DFT results

cubic Cu₅FeO₈ (F4̄3m) by r²SCAN+U → nearest-neighbour Fe–O distance 1.89 Å, nearest-neighbour Cu–O distance 1.95 Å
monoclinic Ba₃B₆O₁₁F₂ (P2₁) by r²SCAN → electron band mass 0.72 mₑ
triclinic C₂₀H₂₈Cd₃N₂O₂₀ (P1̄) by r²SCAN+rVV10 → elastic tensor component C44 22.4 GPa, elastic tensor component C55 15.2 GPa, elastic tensor component C66 17.5 GPa, elastic tensor component C14 4.1 GPa, elastic tensor component C15 -7.3 GPa, elastic tensor component C16 -11.4 GPa
orthorhombic NiSeO₃ (Pnma) by r²SCAN+U → Néel temperature T_N 59 K, mean-field critical temperature 79 K, paramagnetic Curie temperature θ_p -73 K, magnon energy bandwidth 21 meV, maximum magnon velocity v_max 7.7 km/s, min. magnon speed 6.4 km/s; vs observed: Néel temperature 104 K (distorted perovskite, neutron powder diffraction)
orthorhombic Cs₃Rh₂O₄ (Cmcm) by r²SCAN → c-axis electron effective mass 0.59 mₑ, m_e*[010] 5.4 mₑ, electron m* (∥ a) 6.7 mₑ
orthorhombic C₁₀H₈CdCl₂N₂ (Pban) by r²SCAN+rVV10 → 2p orbital population per N atom (occupied states) 3.6, occupied N 2p band center relative to the valence band maximum -3.92 eV, 1s orbital population per H atom (occupied states) 0.7, occupied H 1s band center relative to the valence band maximum -5.50 eV, 4d orbital population per Cd atom (occupied states) 10, occupied Cd 4d band center relative to the valence band maximum -6.15 eV
orthorhombic La₅CuTi₂O₇S₅ (Pnma) by r²SCAN → hole effective mass along [010] 1.3 mₑ, hole mass along the a-axis 16 mₑ, hole mass parallel to the c-axis 18 mₑ
Na3Ca2TcO6 (C2/m) by r²SCAN → average technetium spin moment with its induced spin polarisation included 2 μ_B
rhombohedral Li₂AcPuO₆ (R3̄) by r²SCAN → cell volume per atom 14 A^3/atom
triclinic C₁₈H₂₄CuN₂O₁₂ (P1̄) by r²SCAN+rVV10 → cell volume per atom 9 A^3/atom
orthorhombic Y₂FeSi (Amm2) by r²SCAN → magnetic moment per atom 0.5 μB per atom
triclinic In₂CrF₆ (P1̄) by r²SCAN+U → K/G 1.82, longitudinal sound velocity v_L 3.48 km/s, transverse speed of sound 1.96 km/s, v_m 2.18 km/s, Debye temperature (Θ_D) 262 K, lower limit of lattice thermal conductivity 0.67 W/m-K
cubic Na₁₀YbSn₁₂ (I4̄3m) by r²SCAN shifted to the HSE06 gap → optical absorption coefficient for vertical transitions at a wavelength of 589 nm 24 per μm, ideal solar cell efficiency for a 0.5 μm thick absorber with direct absorption only 29.9 %
cubic Y₆Mg₂₃Sb (Fm3̄m) by r²SCAN → d_NN(Mg–Mg) 2.93 Å, nearest-neighbour Y–Sb distance 3.02 Å
Sr2Ir4AlGe3 (P-4m2) by r²SCAN → imaginary part of the interband dielectric function at 0.5 eV 58, imaginary part of the interband dielectric function at 0.75 eV 49, imaginary part of the interband dielectric function at 1 eV 32, imaginary part of the interband dielectric function at 1.25 eV 25, imaginary part of the interband dielectric function at 1.5 eV 21, imaginary part of the interband dielectric function at 2 eV 15
rhombohedral Y₂PdZn₁₆ (R3m) by r²SCAN → ρλ along the worst axis 21.0 ×10⁻¹⁶ Ω m²